Computed values

With DLPNO-CCSD(T)/CBS//B3LYP-D4 plus ωB97M-V/SMD solvation with no outer waters, we obtain for the aqueous equilibrium [Cu(C3H4N2)(H2O)2]⁺ + C3H4N2 ⇌ [Cu(C3H4N2)2]⁺ + 2 H2O (ligand, in any protonation state: imidazole) (remark: the same calculation in ωB97M-V/SMD missed its lab check; the method's mean absolute error on like measurements is 9.5 log units) a log10 of the association constant at 25 °C of 9.5.

Calculations on the reaction of [Cu(NH₃)₃(H₂O)₂]²⁺ with NH₃ in water to give [Cu(NH₃)₄(H₂O)₂]²⁺ with ωB97M-V/SMD//B3LYP-D4 with no outer waters (remark: this method missed its lab check; the method's mean absolute error on like measurements is 8.1 log units) yield a log10 of the association constant at 25 °C of 4.5 and a standard reaction free energy ΔG° at 25 °C of -25.5 kJ/mol.

With ωB97M-V/SMD//B3LYP-D4 with 12 explicit outer waters, we obtain for the aqueous-phase reaction [Pb(NH₃)(H₂O)₅]²⁺ + NH₃ → [Pb(NH₃)₂(H₂O)₂]²⁺ + 3 H₂O (remark: this method missed its lab check; the method's mean absolute error on like measurements is 1.8 log units) a log10 of the association constant at 25 °C of 1.7 and a standard reaction free energy ΔG° at 25 °C of -9.8 kJ/mol.

With r2SCAN-D4/SMD//B3LYP-D4 with no outer waters, we obtain for the ligand substitution reaction [Ru(H₂O)₆]³⁺ + C₇H₆N₂ → [Ru(C₇H₆N₂)(H₂O)₅]³⁺ + H₂O in water (ligand, in any protonation state: benzimidazole) (remark: the same calculation in ωB97M-V/SMD missed its lab check; the method's mean absolute error on like measurements is 8.8 log units) a log10 of the association constant at 25 °C of 11.6.

Calculations on the solution equilibrium Cl^- + [RhCl₅(H₂O)]^2- <=> [RhCl₆]^3- + H₂O with water as the solvent with ωB97M-V/SMD//B3LYP-D4 with no outer waters (remark: this method missed its lab check; the method's mean absolute error on like measurements is 8.1 log units) yield a log10 of the association constant at 25 °C of -1.9 and a standard reaction free energy ΔG° at 25 °C of 10.7 kJ/mol.

With r2SCAN-D4/SMD//B3LYP-D4 with no outer waters, we obtain for the aqueous equilibrium [GeCl4] + Cl⁻ + H2O ⇌ [GeCl5(H2O)]⁻ (remark: the same calculation in ωB97M-V/SMD missed its lab check; the method's mean absolute error on like measurements is 8.8 log units) a log10 of the association constant at 25 °C of 2.1.

With LC-ωPBE-D3(BJ)/SMD//B3LYP-D4 with no outer waters, we obtain for the aqueous equilibrium [Zn(H2O)6]²⁺ + NCS⁻ ⇌ [Zn(NCS)(H2O)5]⁺ + H2O (ligand, in any protonation state: thiocyanate) (remark: the same calculation in ωB97M-V/SMD missed its lab check; the method's mean absolute error on like measurements is 8.8 log units) a log10 of the association constant at 25 °C of 6.0.

Calculations on the reaction of aqueous FeCl₃(H₂O)₃ with Cl⁻ to form FeCl₄⁻ and 3 H₂O with PBE0-D3(BJ)/SMD//B3LYP-D4 with no outer waters (remark: the same calculation in ωB97M-V/SMD missed its lab check; the method's mean absolute error on like measurements is 8.8 log units) yield a log10 of the association constant at 25 °C of 13.8.

Calculations on F⁻ binding to [In(H₂O)₆]³⁺ in water to give [InF(H₂O)₅]²⁺ and H₂O with ωB97M-V/C-PCM//B3LYP-D4 with no outer waters (remark: the same calculation in ωB97M-V/SMD missed its lab check) yield a log10 of the association constant at 25 °C of 26.7.

With PBE0-D3(BJ)/SMD//B3LYP-D4 with 12 explicit outer waters, we obtain for the displacement of 2 H₂O from aqueous [Ru(H₂O)₆]³⁺ by one C₅H₇NO₄²⁻ ion to form [Ru(C₅H₈NO₄)(OH)(H₂O)₃]⁺ (ligand, in any protonation state: L-glutamate) (remark: the same calculation in ωB97M-V/SMD missed its lab check; the method's mean absolute error on like measurements is 2.2 log units) a log10 of the association constant at 25 °C of 20.5.

With ωB97M-V/SMD//B3LYP-D4 with 12 explicit outer waters, we obtain for the aqueous equilibrium [Fe(C2O4)2(H2O)2]⁻ + C2O4²⁻ ⇌ [Fe(C2O4)3]³⁻ + 2 H2O (ligand, in any protonation state: oxalate) (remark: this method missed its lab check; the method's mean absolute error on like measurements is 1.8 log units) a log10 of the association constant at 25 °C of 4.7 and a standard reaction free energy ΔG° at 25 °C of -26.9 kJ/mol.

Calculations on the aqueous equilibrium [Cu(C3H2O4)(H2O)2]⁻ + C3H2O4²⁻ ⇌ [Cu(C3H2O4)2(H2O)]³⁻ + H2O (ligand, in any protonation state: malonate) with PBE0-D3(BJ)/SMD//B3LYP-D4 with 12 explicit outer waters (remark: the same calculation in ωB97M-V/SMD missed its lab check; the method's mean absolute error on like measurements is 2.2 log units) yield a log10 of the association constant at 25 °C of -2.8.

With r2SCAN-D4/SMD//B3LYP-D4 with no outer waters, we obtain for F⁻ binding to [Cr(H₂O)₆]³⁺ in water to give [CrF(H₂O)₅]²⁺ and H₂O (remark: the same calculation in ωB97M-V/SMD missed its lab check; the method's mean absolute error on like measurements is 8.8 log units) a log10 of the association constant at 25 °C of 26.2.

Calculations on the aqueous equilibrium [Cu(H2O)6]²⁺ + P2O7⁴⁻ ⇌ [Cu(P2O7)(H2O)4]²⁻ + 2 H2O (ligand, in any protonation state: pyrophosphate) with LC-ωPBE-D3(BJ)/SMD//B3LYP-D4 with no outer waters (remark: the same calculation in ωB97M-V/SMD missed its lab check; the method's mean absolute error on like measurements is 8.8 log units) yield a log10 of the association constant at 25 °C of 33.2.

With PBE0-D3(BJ)/SMD//B3LYP-D4 with no outer waters, we obtain for the reaction [Ni(H₂O)₆]²⁺ + C₄H₅NO₄²⁻ ⇌ [Ni(C₄H₅NO₄)(H₂O)₃] + 3 H₂O in aqueous solution (ligand, in any protonation state: L-aspartate) (remark: the same calculation in ωB97M-V/SMD missed its lab check; the method's mean absolute error on like measurements is 8.8 log units) a log10 of the association constant at 25 °C of 23.3.

Calculations on the anation of aqueous [FeF₃(H₂O)₃] by F⁻ to give [FeF₄(H₂O)₂]⁻ and H₂O with ωB97M-V/SMD//B3LYP-D4 with 12 explicit outer waters (remark: this method missed its lab check; the method's mean absolute error on like measurements is 1.8 log units) yield a log10 of the association constant at 25 °C of 2.2 and a standard reaction free energy ΔG° at 25 °C of -12.8 kJ/mol.